First-principles data

formula	case	method	remark	result
reaction Rh(acac)(cod)* → Rh(cod)* + acac* on Rh(111) precovered with 11.4 Al per nm²	1.57 nm² cell, acac: acetylacetonate, cod: 1,5-cyclooctadiene	optB88-vdW//rev-vdW-DF2	the same calculation in rev-vdW-DF2 missed its lab check on clean surfaces' barriers; a bond is so stretched that an adsorbate may be little more than its pieces; the layer has a lower arrangement that the search missed; the search may have missed a lower arrangement of the layer	transition-state energy relative to the adsorbed reactant 0.06 eV
the reaction MoH2Cp2* → MoH2(Cp)* + (Cp)* on Mo(321) precovered with 10.8 H per nm²	1.67 nm² cell	optB88-vdW//rev-vdW-DF2	the same calculation in rev-vdW-DF2 missed its lab check on clean surfaces' barriers; an adsorbate's ring lies on the surface, and has nearly left its metal	transition-state energy relative to the adsorbed reactant 0.00 eV
decomposition CH3OH* → CH3* + OH* at 1.9 (Cp) nm⁻² precoverage on Ru(0001)	A = 1.59 nm²	optB88-vdW//rev-vdW-DF2	the same calculation in rev-vdW-DF2 missed its lab check on clean surfaces' barriers	transition-state energy relative to the adsorbed reactant 1.59 eV; reverse activation barrier from the separately adsorbed products 2.39 eV; E_TS relative to the gas-phase reactant 0.96 eV
SiHF(ads) → SiF(ads) + H(ads) on the Ir(100) surface	-	RPBE//rev-vdW-DF2	the saddle is mainly another motion than the bond's breaking	transition-state energy relative to the adsorbed reactant 0.02 eV
the reaction Al(C2H5)2(acac)* → Al(C2H5)(acac)* + C2H5* on Al-terminated NiAl(100)	acac: acetylacetonate	optB88-vdW//rev-vdW-DF2	the same calculation in rev-vdW-DF2 missed its lab check	transition-state energy relative to the adsorbed reactant 0.34 eV; E_TS relative to the gas-phase reactant -3.02 eV